PET-OMAD-S (machine-learned potential) predicts that CdAgCu (I4mm) (remark: doubtful: it relaxed to a cell whose proportions differ from the given one's by over 8%) has an enthalpy of formation of 0.02 eV atom⁻¹. PBEsol on HSE06 bands with spin–orbit coupling gives In2AlN3 (P-3m1) a mean mobility of electrons over crystal directions at room temperature of 1317 cm²/(V s), a basal-plane electron mobility at room temperature of 1262 cm²/(V s), a c-axis electron mobility μn (300 K) of 1428 cm²/(V s), a mean electron mobility in the plane of strain at room temperature of 1262 cm²/(V s), an out-of-plane electron mobility at room temperature under in-plane strain of 1428 cm²/(V s) and a direction-averaged hole drift mobility at room temperature of 70.18 cm²/(V s). r²SCAN+rVV10 predicts that TaAlRu4 (F-43m) has a near-Fermi-level density of states (DOS, window half-width ≈ 0.2 eV) of 1.070 states/eV per atom. SOGGA predicts that EuMn2Sb2 (P-3m1) (remark: not the ground state) has an enthalpy of formation of -0.15 eV atom⁻¹. HLE16 gives Sn₂TiS₅Se (#8) (remark: doubtful) a ⟨ε∞⟩ of 9.747 and a static refractive index n(0) averaged over directions of 3.122. HSE06+D3(BJ) gives Pt₃SeS₅ (#156) a calculated direct gap Eg,dir of 1.484 eV. HSE06 gives NaBHfO4 (I-4) (remark: doubtful; without LO-TO splitting) a highest phonon wavenumber at q = 0 (without LO–TO splitting) of 961 cm⁻¹. PBEsol gives BaPt2Cu3 (P6/mmm) a C33 of 234.1 GPa, a C44 of 60.41 GPa, a Drude plasma energy ħω_p averaged over directions of 4.577 eV, an in-plane Drude plasma frequency of 4.131 eV, an ωp ∥ c of 5.359 eV and an orientationally averaged ρλ figure of merit of 17.04 10⁻¹⁶ Ω m². MS2 gives MgZnIn (F-43m) a near-Fermi-level density of states (DOS, window half-width ≈ 0.2 eV) of 0.328 states/eV per atom and a Fermi-surface average of vF of 10.93 10⁵ m/s. rVV10 predicts that H4SnP2F2 (C2/m) has a volume per atom of 14.6 Å^3/atom. r²SCAN+SOC predicts that HfNb₂C₂ (#12) has a volume per atom of 13.9 Å^3/atom. PBEsol gives Mg₂HgZn₅S₈ (#156) a mh* (harmonic average over directions) of 0.518 mₑ, a Voigt–Reuss–Hill shear modulus of 24.94 GPa, a Hill Young's modulus EH of 66.80 GPa, a C11 of 104.2 GPa and a C12 of 53.23 GPa.